Computed values

Task: estimate the DFT-r2SCAN result for heavily beryllium-doped 3C-SiC (F-43m) with 1.56% silicon-site substitution (7.6×10²⁰ cm⁻³) (neutral dopants in a periodic supercell, lattice constants fixed at the undoped r2SCAN values, 3m site symmetry) (remark: not checked against measurements; another form is close in energy, and other methods may prefer it).
Answer: average Be nearest-neighbor distance 1.936 Å, smallest interatomic separation between Be and its nearest neighbors (NN) 1.837 Å, max. Be NN distance 2.235 Å, Be off-center displacement 0.21 Å, net magnetic moment per dopant 1.1 μ_B and mean bond distance between the atom to be replaced and its first neighbours in the perfect host crystal 1.887 Å